First-principles data

rock-salt PbTe (Fm-3m), temperature: 600, bands: hse06, doping: 20 / Boltzmann transport at a constant relaxation time (r2SCAN's bands fitted to HSE06's, with spin-orbit coupling) / n-type Seebeck coefficient S (CRTA, n = 10²⁰ cm⁻³, T = 600 K) -82 μV K⁻¹ / electron conductivity effective mass m*_c (n = 10²⁰ cm⁻³, T = 600 K) 0.12 m₀ / n-type N_v*K* at 600 K and a carrier density of 10²⁰ cm⁻³ 4.1 / peak thermoelectric power factor (PF) for electrons at 600 K with a constant relaxation time of 10 fs 15.1 μW/(cm K²) / doping-optimised n-type power factor along the most favourable axis at 600 K for a 10 fs scattering time 15.1 μW/(cm K²) / n-type power factor anisotropy at 600 K (best-axis peak over worst-axis value at the same doping) 1.0
KSnAs (P6_3mc), temperature: 600, doping: 20 / a constant relaxation time in r2SCAN with spin-orbit coupling / n-type Seebeck coefficient S (CRTA, n = 10²⁰ cm⁻³, T = 600 K) -190 μV K⁻¹ / Seebeck coefficient at 600 K and a hole concentration of 10²⁰ cm⁻³ in the constant relaxation time approximation 159 μV K⁻¹
KLi2Cu3As2 (R-3m), temperature: 600, bands: hse06, doping: 20 / Boltzmann transport at a constant relaxation time (r2SCAN's bands fitted to HSE06's, with spin-orbit coupling) / n-type Seebeck coefficient S (CRTA, n = 10²⁰ cm⁻³, T = 600 K) -232 μV K⁻¹ / electron conductivity effective mass m*_c (n = 10²⁰ cm⁻³, T = 600 K) 0.37 m₀ / n-type N_v*K* at 600 K and a carrier density of 10²⁰ cm⁻³ 7.0 / peak thermoelectric power factor (PF) for electrons at 600 K with a constant relaxation time of 10 fs 51.6 μW/(cm K²) / doping-optimised n-type power factor along the most favourable axis at 600 K for a 10 fs scattering time 75.4 μW/(cm K²) / n-type power factor anisotropy at 600 K (best-axis peak over worst-axis value at the same doping) 16.3
Y2SiCl2 (P63mc), temperature: 600, bands: hse06, doping: 20 / Boltzmann transport at a constant relaxation time (r2SCAN's bands fitted to HSE06's, with spin-orbit coupling) / n-type Seebeck coefficient S (CRTA, n = 10²⁰ cm⁻³, T = 600 K) -239 μV K⁻¹ / electron conductivity effective mass m*_c (n = 10²⁰ cm⁻³, T = 600 K) 0.37 m₀ / n-type N_v*K* at 600 K and a carrier density of 10²⁰ cm⁻³ 7.9 / peak thermoelectric power factor (PF) for electrons at 600 K with a constant relaxation time of 10 fs 51.3 μW/(cm K²) / doping-optimised n-type power factor along the most favourable axis at 600 K for a 10 fs scattering time 76.8 μW/(cm K²) / n-type power factor anisotropy at 600 K (best-axis peak over worst-axis value at the same doping) 160.9
CsPbSb (Imm2), temperature: 600, doping: 20 / a constant relaxation time in r2SCAN with spin-orbit coupling / n-type Seebeck coefficient S (CRTA, n = 10²⁰ cm⁻³, T = 600 K) -322 μV K⁻¹ / Seebeck coefficient at 600 K and a hole concentration of 10²⁰ cm⁻³ in the constant relaxation time approximation 253 μV K⁻¹
HgUO4 (R-3m), temperature: 600, doping: 20 / a constant relaxation time in r2SCAN with spin-orbit coupling / n-type Seebeck coefficient S (CRTA, n = 10²⁰ cm⁻³, T = 600 K) -452 μV K⁻¹ / Seebeck coefficient at 600 K and a hole concentration of 10²⁰ cm⁻³ in the constant relaxation time approximation 383 μV K⁻¹